tetragonal Ag5 Bi1 Mg4 (P4/mmm, tetragonal); r2SCAN; electronic density of states N(E$_F$) with SO coupling: 0.33 per eV per atom
tetragonal Ga1 Ni1 Pt2 (I4/mmm, tetragonal); r2SCAN; electronic density of states N(E$_F$) with SO coupling: 0.55 per eV per atom